Within r²SCAN+rVV10, PdTeICl (space group P1̄, no. 2) is found to have a V_zz at the Cl nucleus of 21.0 ×10²¹ V/m², a chlorine electric field gradient (EFG) asymmetry parameter of 0.17, an absolute value of eQV_zz/h at the chlorine nucleus of 41.5 MHz and a highest-frequency Cl NQR line of 20.9 MHz.
Within r2SCAN meta-GGA, NpBeP (space group P63/mmc) is found to have an average QTAIM charge of Np of 1.22 e, an average QTAIM charge of Be of 1.22 e and an average QTAIM charge of P of -2.43 e.
K₂Bi₂PaS₆ (potassium bismuth protactinium sulfide) (space group C2/m, no. 12) was studied in r²SCAN+rVV10 shifted to the HSE06 gap, where its theoretical E_onset − E_g equals 0.19 eV, its direct absorption onset at α = 10 μm⁻¹ equals 4.41 eV, its α at 589 nm (direct transitions only) equals 0.00 per μm and its photovoltaic efficiency limit of a 0.5 μm film from direct optical transitions equals 12.3 %.
Within r²SCAN+U, Cu₃Mn₃O₈ (copper manganese oxide) (space group P4₃2₁2, no. 96) is found to have a volume per atom of 10.2 A^3/atom.